Simulation summary

According to RPBE//rev-vdW-DF2, TiCl₂ on the Si-terminated C49-TiSi₂(021) surface (a < c < b) (remark: the same calculation in rev-vdW-DF2 missed its lab check) has an E_f [reference phases: Ti(s), HCl(g), H₂(g)] of -3.09 eV.